Computed values

an isolated neutral Ru–Ag atom pair (lowest-lying state found, central collision (b = 0), energy in the centre-of-mass frame) was studied in scalar-relativistic LDA (remark: not checked against measurements), where its distance of closest approach at 1 eV equals 1.914 angstrom, its distance of closest approach at 3 eV equals 1.826 angstrom, its distance of closest approach at 10 eV equals 1.640 angstrom, its distance of closest approach at 30 eV equals 1.420 angstrom, its distance of closest approach at 100 eV equals 1.156 angstrom and its distance of closest approach at 300 eV equals 0.921 angstrom.
Within scalar-relativistic Hartree-Fock, an isolated pair of neutral Re and Bi atoms (lowest electronic state found, head-on collision, by centre-of-mass energy) (remark: not checked against measurements) is found to have a distance of closest approach at 300 eV of 1.051 angstrom, a distance of closest approach at 1000 eV of 0.794 angstrom and a distance of closest approach at 3000 eV of 0.597 angstrom.